Calculated properties

Q: What does ωB97M-V/SMD//B3LYP-D4 give for TS1 for Ga–O cleavage by H3PO4 in the Ga2O3 cluster model Ga(OH)F(H2O)-OGa(OH)2(H2O) in aqueous solution (3 further explicit waters, etchant at 1 mol/L, a path on which the metal first binds the new group; at this point: Ga-O forms)?
A: The Ga-O Wiberg bond order (bond to the leaving group) is 0.50, the intrinsic atomic orbital charge on the central Ga is 1.39 e, the intrinsic atomic orbital charge on the leaving O is -0.82 e and the Ga-O Wiberg bond order (forming bond) is 0.12.